Simulation summary

| Formula | Space group | Case | Theory | Remark | Result |
|---|---|---|---|---|---|
| La2FeAlO6 | No. 225 | pressurized to 7.5 GPa | PBEsol+U | - | V/N 11 Å^3/atom |
| ordered Hf0.5Ti0.5O2 | No. 65 | - | PBEsol+U | - | V/N 11 Å^3/atom |
| Li4TaBiNb2O12 | No. 146 | uniaxial [0001] strain of +3%, laterally clamped | rev-vdW-DF2 | doubtful: it includes the strain energy of another functional's geometry | E_strained − E_unstrained 0.365 meV atom⁻¹ |
| germanium monosulfide (GeS) | - | freestanding sheet, biaxial in-plane strain ε = +2.4% | revPBE | - | CBM depth below vacuum 3.1 eV |
| L12 NbRh3 | - | - | PBE | - | average DOS within approximately ±0.2 eV of the Fermi level 0.591 states/eV per atom; mean carrier speed at the Fermi energy 5.092 10⁵ m/s; Voigt–Reuss–Hill shear modulus 149.3 GPa; Hill Young's modulus EH 374.4 GPa; c11 401.5 GPa; c12 179.7 GPa |
| As2Te2S | No. 160 | - | PBE+D3(BJ) | doubtful: the gap is so narrow that the bands may be inverted | hole eff. mass (directional harmonic avg.) 0.046 m_0 |
| CsGeI2Br | Pmmm | -1% biaxial strain in the (001) plane | PET-OMAD-S (machine-learned potential) | - | E_strained − E_unstrained 1.005 meV atom⁻¹; direction-averaged in-plane stress σip (positive for tension) -0.440 GPa |
| MoRe6Co | No. 187 | - | PBE | doubtful: the average over energy may be far from the value at the Fermi level itself, and can even change the other way | average DOS within approximately ±0.2 eV of the Fermi level 0.843 states/eV per atom |
| MgGeO2 | Cmc21 | - | LDA | doubtful: it includes the strain energy of another functional's geometry | formation energy from the elements -2.0 eV atom⁻¹ |
| InGaAl2N4 | No. 156 | - | MACE-MPA-0 (machine-learned potential) | - | min. optical phonon freq. at Γ (imag. as negative) 82.72 1/cm |
| scheelite strontium tungstate | - | pressurized to 6 GPa | PBEsol | - | calculated minimum direct energy gap 4.320 eV |
| Au2ClI | P3m1 | - | PBEsol | doubtful; without LO-TO splitting | highest-frequency Γ mode without LO–TO splitting 212 1/cm |